Calculations on a (010)-oriented orthorhombic ordered Mg$_{0.25}$Cd$_{0.75}$Te surface (No. 38) (top layer MgCdTe$_{2}$, then Cd$_{2}$Te$_{2}$ and, on the other side, top layer Cd$_{2}$Te$_{2}$, then MgCdTe$_{2}$) with r2SCAN+rVV10 yield an average surface formation energy of 0.40 J/m2 and an azimuthally averaged mean surface stress (tensile > 0) of 0.3 N/m. Calculations on the (11-20) surface of Ba(BF4)(PF6) (P-62m) (ending in 2 F over BF2 and 2 F, from the bulk band edges) with HSE06 yield an ionization potential (IP) of 12.48 eV. With r2SCAN with HSE06 band edges, we obtain for N substituting for O (N$_{O}$) in monoclinic Ag$_{2}$SO$_{3}$ (No. 14) (Wyckoff 4e, x = 0.16, y = 0.62, z = 0.13) an unpaired-spin count for q = +1 of 2, an unpaired-spin count for q = 0 of 1 and an unpaired-spin count for q = -1 of 0.00. Calculations on Cr on Pt's site in Rb2Pt3S4 (Fmmm) (site 8e at 0.25 0.25 0) with HSE06 (remark: further charges may be stable) yield a charge-state transition level (0/+) referenced to the VBM of 0.11 eV and a charge-state transition level (0/+) under the CBM of 2.26 eV. With r²SCAN, we obtain for a (101)-oriented tetragonal Fe$_{5}$SiB$_{2}$ surface (No. 140) (top layer Si, then Fe and, on the other side, top layer Fe, then B) an average surface formation energy of 2.66 J/m2 and an azimuthally averaged mean surface stress (tensile > 0) of 2.3 N/m. With HSE06, we obtain for Sb substituting for Se (Sb$_{Se}$) in monoclinic HfSe$_{3}$ (No. 11) (Wyckoff 2e, x = 0.61, y = 0.25, z = 0.83) a charge-state transition level (2+/3+) referenced to the VBM of 0.04 eV, a charge-state transition level (2+/3+) under the CBM of 0.90 eV, a charge-state transition level (+/2+) referenced to the VBM of 0.13 eV, a charge-state transition level (+/2+) under the CBM of 0.82 eV, a charge-state transition level (0/+) referenced to the VBM of 0.44 eV and a charge-state transition level (0/+) under the CBM of 0.50 eV. Calculations on a Te–C defect pair (Te$_{Si}$–C$_{i}$) in Si with r²SCAN (remark: the host may rearrange around Te_Si–C_i(+1)) yield a charge-state transition level (+/2+) referenced to the VBM of 0.10 eV. Calculations on a (111)-oriented pyrite FeS$_{2}$ surface (No. 205) (top layer 3 S, then S) with r²SCAN yield an electron work function of 5.89 eV. Calculations on Mg substituting for Cu (Mg$_{Cu}$) in monoclinic Cu$_{2}$HgSiTe$_{3}$S (No. 8) with HSE06 yield a charge-state transition level (0/+) referenced to the VBM of 0.78 eV and a charge-state transition level (0/+) under the CBM of 0.01 eV. Calculations on Mg substituting for Al (Mg$_{Al}$) in monoclinic Cs$_{3}$Al$_{2}$Sb$_{3}$ (No. 11) with r2SCAN+rVV10 with HSE06 band edges (remark: further charges may be stable) yield a zero-phonon line (ZPL) for electron capture at q = 0 of 1.01 eV. Calculations on a (10$\bar{1}$4)-oriented rhombohedral Ba$_{2}$NiTeO$_{6}$ surface (No. 166) (top layer half a plane of Ba, then O, from the bulk band edges) with r2SCAN+U yield an ionization potential (IP) of 4.73 eV. Calculations on a (010)-oriented orthorhombic PuMoB$_{4}$ surface (No. 55) (top layer 2 B, then Pu) with r²SCAN yield an azimuthally averaged tensile surface stress of 0.0 N/m.